DFT results

formula  symmetry  case  theory  remark  result  measured
ordered Cs$_{0.5}$Rb$_{0.5}$  P4/mmm  (100) surface, thickness t = 7.0 Å  GGA-PBE  -  density of states within about 0.2 eV of the Fermi energy 1.135 states/eV per atom  -
Sn$_{2}$CuAu  Pnnm  (001) surface, thickness t = 6.5 Å  GGA-PBE  -  density of states within about 0.2 eV of the Fermi energy 0.707 states/eV per atom  -
TiNbN$_{2}$  P3m1  -  GGA-PBEsol  -  density of states within about 0.4 eV of the Fermi energy 0.620 states/eV per atom  -
NiPtSi$_{2}$  Pmc2$_{1}$  (010) surface, thickness t = 11.6 Å  LDA  -  electron work function 4.78 eV  -
Ge$_{2}$N$_{2}$O  Cmc2$_{1}$  (010) surface, thickness t = 8.7 Å  PBE+D3  doubtful: it includes the strain energy of another functional's geometry  γ$_{surf}$ 1.59 J m-2  -
OsCa$_{2}$H$_{6}$  Fm-3m  -  PW91  -  static relative permittivity 11.5  -
Ge$_{2}$P$_{2}$Te  P-3m1  freestanding sheet, number of layers: 2  r²SCAN+D3(BJ)  -  density of states within about 0.2 eV of the Fermi energy 0.391 states/eV per atom  -
CdCl2  P-4m2  sheet, 4 layers  LDA  -  computed bandgap 2.78 eV  bulk CdCl2 (phase not stated): band gap 6.7 eV (35 K, approximate, onset of interband transition above exciton peak, reflectance)
Cr$_{2}$SbTe  P-6m2  (11-20) surface, thickness t = 4.0 Å  GGA-PBEsol  -  net magnetic moment μ 1.58 μ_B/atom  -
2H-WTe$_{2}$  P6$_{3}$/mmc  freestanding sheet, number of layers: 2  rVV10  -  E$_{vac}$ − E$_{VBM}$ 4.72 eV  -
ordered In$_{0.4}$Al$_{0.6}$As  Imm2  -  GGA-PBEsol  -  cell volume per atom 24.8 Å³/atom  -
Al$_{2}$NP  P3m1  (11-20) surface, thickness t = 6.9 Å  GGA-PBE  -  γ$_{surf}$ 0.39 J m-2  -
ordered Hf$_{0.5}$Zr$_{0.5}$S$_{1.5}$Te$_{0.5}$  -  neutral $\mathrm{Te_{S}}$ (site 2 of 3) in a sheet, periodic cell with 36 atoms  r²SCAN  -  z$_{max}$ − z$_{min}$ of the atomic positions 3.343 angstrom; average outward relaxation of the first-neighbor shell around the defect 0.035 angstrom; maximum atomic displacement in the host lattice 0.077 angstrom  -
Bi2O2Se  I4/mmm  (101) surface, 11.2 Å film  r²SCAN  -  E$_{vac}$ − E$_{VBM}$ 4.76 eV  Bi2O2Se (I4/mmm): ionisation energy 5.1 eV (n-type, valence band level)
GaBa$_{3}$N$_{3}$  -  (0001) thin film, thickness t ≈ 8 Å (ordered-cell indices), Al substitution at the outermost Ga sites  r²SCAN  -  E$_{vac}$ − E$_{VBM}$ 2.93 eV  -
YGe$_{2}$InTe$_{5}$  P3m1  neutral $\mathrm{Va_{Te}}$ (next to 3 Ge and 3 Y), supercell size: 36 atoms, reference: pure elements  LDA  doubtful: it includes the strain energy of another functional's geometry  E$_{form}$ 2.55 eV  -